Calculated properties

HgAl2O4 (C2/m)
functional: DFT (r2SCAN)
enthalpy of formation: -2.5 eV/atom

KGdPt6B2 (P6/mmm)
functional: DFT (r2SCAN)
enthalpy of formation: -0.5 eV/atom

Ni2ZnB (Cmcm)
functional: DFT (r2SCAN)
volume per atom: 10 Å³ per atom

Ta2NiC (P4/nmm)
functional: DFT (r2SCAN)
volume per atom: 13 Å³ per atom